cassiterite (tin dioxide), N_O defect, charge +2, spin 1/2, about C1 symmetry, nucleus: Sn with 5 O at 1.94 to 2.44 Å and 1 N at 2.06 Å, 2.06 Å from the atom with the most spin
functional: PBEsol on HSE06 geometries
remark: this charge is never the stable one; the isotropic part lacks core polarization
isotropic ¹¹⁹Sn hyperfine coupling a: 284 MHz
axial ¹¹⁹Sn hyperfine coupling b (A∥ = a + 2b): 2.14 MHz